Calculated properties

PBEsol predicts that substitutional vanadium on the W site (site 3 of 4) in Cr3W4CN6 (space group P3m1, no. 156) (x_V = 8.33%) (remark: doubtful) has a density of electronic states g(E) within roughly 0.4 eV on either side of the Fermi level of 0.571 states/eV per atom, a near-EF spin polarization of 2.08 % and a largest single-site spin moment (m_max) of 1.474 μ_B.

r2SCAN predicts that InSn3Te4 (space group P4/mmm, no. 123) has a density of electronic states g(E) within roughly 0.4 eV on either side of the Fermi level of 0.241 states/eV per atom.

rev-vdW-DF2 predicts that a neutral vacancy on the W sublattice (V_W) (6-fold site) in TaW2MoAs6 (space group Cm, no. 8) (calculated in a cell of 30 atoms) has a density of electronic states g(E) within roughly 0.4 eV on either side of the Fermi level of 0.423 states/eV per atom.

AM05 gives Ag substituting for Au (site 2 of 3) in Sr2Au4ZnAl3 (space group P-4m2) (25% Ag) a density of electronic states g(E) within roughly 0.4 eV on either side of the Fermi level of 0.505 states/eV per atom.

PBEsol gives substitutional Au on the Ag site (Au_Ag) (next to 2 Ag, 4 Cu, 2 In and 3 Sn) in Ag3Cu2InSn2 (space group Pm, no. 6) (substituted fraction x = 1/12) a density of electronic states g(E) within roughly 0.4 eV on either side of the Fermi level of 0.316 states/eV per atom.

r2SCAN predicts that a neutral vacancy on the W sublattice (V_W) (site 1 of 2) in TiW2NbO8 (space group Pmmm, no. 47) (calculated in a cell of 36 atoms) has a density of electronic states g(E) within roughly 0.4 eV on either side of the Fermi level of 0.368 states/eV per atom.

vdW-DF predicts that Cs2VCl4Br2 (space group I4/mmm, no. 139) has a density of electronic states g(E) within roughly 0.4 eV on either side of the Fermi level of 0.436 states/eV per atom, a near-EF spin polarization of 98.78 % and a largest single-site spin moment (m_max) of 1.113 μ_B.

r2SCAN predicts that a neutral vacancy on the Ca sublattice (V_Ca) (12-fold site) in Ca2La2Ru (space group P4/mmm, no. 123) (calculated in a cell of 30 atoms) has a density of electronic states g(E) within roughly 0.4 eV on either side of the Fermi level of 0.933 states/eV per atom.